amorphous InGaZnO4, Ga atom (bonded to 4 O; 3.87 Å from the defect) at an O vacancy (charge 0; the missing O was bonded to 1 In and 3 Zn; nearest metals In at 1.5 Å, Zn at 2.0 Å, Zn at 2.1 Å, Zn at 2.2 Å and Ga at 3.9 Å) by HSE06 on r²SCAN geometries (remark: such values missed their lab check; a learned potential made the glass) → ⁷¹Ga quadrupole coupling C_Q (eQV_zz/h) -9.9 MHz